First-principles data

* YScS3 (space group Pnma), interstitial H: r2SCAN, against HSE06's band edges donor level of interstitial hydrogen below the conduction-band minimum 0.92 eV, acceptor energy level E_A measured from the top of the valence band 1.84 eV, depth of the defect's deepest level from the nearer band edge 0.92 eV
* PbGeS3 (space group P21/c, No. 14), substitutional P impurity at the S site: r2SCAN+rVV10, against HSE06's band edges donor transition level below the conduction band minimum 2.70 eV, E_A − E_V 0.86 eV, depth of the defect's deepest level from the nearer band edge 0.86 eV
* W2AlB4 (space group Immm, No. 71): DFT (r2SCAN) enthalpy of formation -0.2 eV atom⁻¹
* BaNb2O3N (space group Pmm2, No. 25): DFT (r2SCAN) max. atomic moment 0.13 Bohr magnetons, magnetisation μ_0M 0.00 T, abs(P(E_F)) 34 %, energy of the lowest non-ferromagnetic order relative to the ferromagnetic state 13 meV per magnetic atom
* TiBH (space group R-3m, No. 166): DFT-PBEsol magnetic moment per atom 0.0 Bohr magnetons per atom
* Zr3Si5 on silicon doped at 2.5 × 10²⁰ cm⁻³ with boron occupying 1/3 of the sites in plane 1: DFT-PBE interfacial work of separation 2.09 J/m^2
* MgNb2B6 (space group P6/mmm, No. 191), (0001) face: RPBE adsorption energy of atomic hydrogen at the GGA-RPBE level -0.58 eV, DFT-RPBE CH3 adsorption energy 0.10 eV, RPBE adsorption energy difference ΔE_H − ΔE_CH3 -0.68 eV
* V3GaN (space group Cmcm, No. 63): DFT (r2SCAN) enthalpy of formation -0.8 eV atom⁻¹
* LaFeCoSi2 (space group I-4m2, No. 119): DFT (r2SCAN) calculated density 6.28 g/cc, energy above the lowest-energy combination of other phases 34 meV/atom, cohesive energy E_c 5.09 eV atom⁻¹, N(E_F) 0.65 per eV per atom
* YScGaBr (space group P3m1, No. 156): DFT (r2SCAN) calculated density 4.29 g/cc, energy above the lowest-energy combination of other phases 366 meV/atom, cohesive energy E_c 3.87 eV atom⁻¹, N(E_F) 0.37 per eV per atom
* ScW3N6 (space group P63/mcm, No. 193): DFT (r2SCAN) enthalpy of formation -0.7 eV atom⁻¹
* 5 µm wurtzite AlGaN2 layer with a doping concentration of 1.2×10¹⁶ cm⁻³: Quantum ESPRESSO (PBE) BV 1240 V, maximum electric field at breakdown 3.11 MV/cm, log10 tunneling leakage at breakdown -4.64 A/cm², impact ionisation threshold for holes 3.90 eV
* Pt/Ru(0001), 250 °C, 10000 Pa: RPBE E_exch with layer 2 (minimum) 0.93 eV, O + H barrier height 0.73 eV, OH + H activation energy (E_a) 0.31 eV
* PbCuI3 (space group R3m): r2SCAN+rVV10 volume per atom 36 Å3/atom
* 10 um 2H-Al3GaN4 with 2E15/cm3 doping: DFT-PBEsol energy relative to the constituent binaries 4.5 meV/atom
* Ba4PdPt3 (space group P-3m1, No. 164): DFT (r2SCAN) enthalpy of formation -0.8 eV atom⁻¹